Boltzmann equation in r2SCAN run on Ti₈O₁₃ (R-3, No. 148) finished: mean width of the phonons, as a share of their frequency, at 600 K by the Boltzmann equation in r2SCAN = 9.75 %
r²SCAN run on BaAgZn (P6₃/mmc, No. 194) finished: shear modulus = 9 GPa, Young's modulus = 24 GPa